r2SCAN meta-GGA predicts that irarsite (IrAsS) (P213, cubic) has a ΔE_f of -0.70 eV per atom. r2SCAN+rVV10 gives Pb3O2(SeO4) (P21/m) a ΔE_f of -1.18 eV per atom. r2SCAN meta-GGA gives CoPdO2 (P63/mmc, hexagonal) a ΔE_f of -1.06 eV per atom. r2SCAN meta-GGA gives RbBrO3 (R3m, rhombohedral) a ΔE_f of -0.68 eV per atom. When it is measured, the formation enthalpy is -367.3 kJ/mol, or -0.7614 eV/atom. r2SCAN+rVV10 predicts that Mo2O6·H2O (P21, monoclinic) has a ΔE_f of -1.79 eV per atom. rev-vdW-DF2 predicts that RbCuO (I4/mmm, tetragonal) has a ΔE_f of -1.05 eV per atom. DFT (PBEsol) gives CsK2Au2 (I4/mmm) a ΔE_f of -0.14 eV per atom. HSE06 hybrid DFT gives LiHCl2 (Pmn21, orthorhombic) a ΔE_f of -1.23 eV per atom.